First-principles data

## F at an O vacancy near the interface of SiO₂ with Si-strained Si₀.₇₅Ge₀.₂₅(001), 0.4 Å into the amorphous SiO2 from interface 1
HSE06 results
remark: one site in one model; its depth differs with its charge; not checked against measurements
binding energy E_b referenced to an isolated F atom, positive for a bound state, with the defect charge unchanged at 0: 3.95 eV
binding energy with respect to free atomic fluorine for a Fermi level at the Si₀.₇₅Ge₀.₂₅ conduction-band edge (positive means favourable): 3.95 eV

## Ta₂C (space group P3̄m1), titanium impurity atoms dissolved, rich limits set by the pure elements or spontaneous vacancies, ignoring other compounds
RPBE on r2SCAN geometries results
remark: the same calculation in r2SCAN missed its lab check
Ta-rich equilibrium activation enthalpy of diffusion via V_Ta, with its most stable site as the zero of energy: 8.29 eV
activation energy for Ta-vacancy-mediated diffusion at equilibrium under C-rich conditions, referenced to the most stable site: 7.30 eV

## amorphous Ga₂O₃, O atom (neighbours Ga at 1.85 Å (which has 4 O), Ga at 1.88 Å (4 O), Ga at 1.98 Å (4 O); 5.57 Å from the defect) at an O vacancy (charge +1; the missing O was bonded to 3 Ga; nearest metals Ga at 1.9 Å, Ga at 2.2 Å, Ga at 3.1 Å, Ga at 3.1 Å and Ga at 3.2 Å)
r2SCAN results
remark: a learned potential made the glass; this form is never the stable one in HSE06
integrated s spin density within the atom's PAW sphere: 0.016 electrons
p-projected spin density integrated over the atomic PAW sphere: 0.071 electrons

## loss of Cl from SiHCl₃* giving SiHCl₂* + Cl* on Si-terminated MnP-type RhSi(011), axes b < a < c, pre-dosed with 12.6 Si per nm², 1.58 nm² cell
optB88-vdW//rev-vdW-DF2 results
remark: not checked against measurements; the surface itself rearranges; the search may have missed a lower arrangement of the layer
reaction energy relative to isolated adsorbed species, without coadsorbate interactions: -0.91 eV

## H at an interstitial site in amorphous In-W oxide (In:W = 5:1 at. ratio), mean over sites
HSE06 (relaxed in HSE06) + transition-state theory with r2SCAN prefactors results
remark: a learned potential made the glass; not checked against measurements; in r2SCAN it would probably ionise first at some sites
base-10 logarithm of the transition-state-theory rate (per second) for metal-bound H to hydroxyl conversion over the lowest barrier, q = -1, 100 °C: 0.6
base-10 logarithm of the transition-state-theory rate (per second) for metal-bound H to hydroxyl conversion over the lowest barrier, q = -1, 250 °C: 4.1
base-10 logarithm of the transition-state-theory rate (per second) for metal-bound H to hydroxyl conversion over the lowest barrier, q = -1, 400 °C: 6.2

## NbSi₂ (space group P6₂22), point defect Y_Si
r2SCAN results
remark: not checked against measurements
defect formation energy of dissolved Y, chemical potentials fixed by bulk Y and bulk Si: 2.86 eV

## cubic diamond (C), Ge_C–Mg_C pair, in its lowest form at each charge
HSE06 results
donor level (1+/0) above E_v: 0.47 eV
∂(ε(+1/0) − E_VBM)/∂P: -2 meV/GPa
pressure coefficient of E_C − ε(+1/0): 7 meV/GPa

## amorphous oxide with a metal composition of In:Ga:Zn = 10:1:1, O atom (bonded to 4 In at 2.05 to 2.29 Å), defect-free, quenched sample 6
r2SCAN with semicore states results
remark: such values missed their lab check; a learned potential made the glass
¹⁷O NMR quadrupolar coupling parameter C_Q: 1.58 MHz

## the reaction PF3* → PF2* + F* on Al-terminated NiAl(100)
rev-vdW-DF2 results
remark: further bonds break past the saddle
phosphorus-fluorine distance in the activated complex (bond being broken): 2.23 angstrom
ν_imag of the transition state (magnitude, slab frozen): 200 cm⁻¹
net Bader charge of the adsorbate at the transition state: -2.12 e
change in forward activation energy on including zero-point energy: -0.02 eV

## O atom in an interstitial position near the boundary between orthorhombic Hf₀.₅Zr₀.₅O₂(100) and amorphous Al₂O₃, 0.6 Å into the orthorhombic Hf0.5Zr0.5O2 from interface 1, bonded to 1 Hf + 1 O + 1 Zr at charge 0, bonded to 2 Al + 1 Hf + 1 Zr at charge -2
TASK results
remark: one site in one model; the defect moves or rebonds away from this site; its depth differs with its charge; the same calculation in HSE06 missed its lab check
U_eff (q = -1): -0.50 eV

## ferroelectric Ta₂Bi₂SrO₉, point defect C_Ta, with the pure elements as reservoirs
HSE06 results
remark: a hybrid suits this metal reservoir poorly; not checked against measurements
defect formation energy E^f for a mid-gap Fermi level: 7.95 eV
preferred defect charge q with the electron chemical potential at mid-gap: -1 e
E_form at the VBM (q = +3): 5.05 eV
E_form at the VBM (q = -1): 9.83 eV

## CH₂CH₂I on CO/Ru(0001) at a precoverage of 9.8 CO/nm², 1.02 nm² cell
rev-vdW-DF2 results
remark: this method missed its lab check on clean surfaces; an adsorbed state may be short-lived
formation energy referenced to gas-phase CH₄, HI and H₂: 1.09 eV

## bare Al(111), ordered monolayer of the amine C10H6F17N (R-NH2 → RNH2*, R = 1H,1H,2H,2H-perfluorodecyl), 2.42 molecules per nm², 1 per cell
r2SCAN+rVV10 on rev-vdW-DF2 geometries results
remark: this kind of calculation missed its lab check; such changes were mostly too negative; a thicker slab binds a little more weakly
change in work function after coating (Δφ): -1.30 eV

## gaseous RuF2(OH), name: difluoro(hydroxo)ruthenium
binary-encounter-Bethe (BEB) theory on G0W0 levels//ωB97X-D3(BJ) results
remark: not checked against measurements
maximum total electron ionization cross section σ_max: 9.79 Å²
electron energy at which the ionization cross section peaks: 99 eV

## clean wurtzite ZnO(101̄0), ordered monolayer of the alcohol C4H10O (R-OH → RO* + H*, R = butyl, H* on a surface anion), 2.98 molecules per nm², 1 per cell
BEEF-vdW on rev-vdW-DF2 geometries results
remark: this kind of calculation missed its lab check; such changes were mostly too negative
vacuum level shift ΔE_vac on coating, excluding band bending: -0.40 eV

## As dangling bond (backed by two Ga and one In) with Se in place of the As near the interface of Al2O3 on In0.5Ga0.5As(110), 0.6 Å into the In0.5Ga0.5As from interface 1, the upper (110) face of In0.5Ga0.5As against Al2O3
HISS results
remark: one site in one model; one charge is only metastable; the same calculation in HSE06 missed its lab check
trap energy E_T − E_V for the +1/0 transition, with respect to the In₀.₅Ga₀.₅As valence band: -0.04 eV